r²SCAN+rVV10 run on Mo2NbTiYO12 (Cm) finished: average volume per atom = 13.2 Å³/atom
r²SCAN+rVV10 run on C3S2 (Cmce) finished: G-modulus = 4 GPa, Young's modulus of elasticity = 10 GPa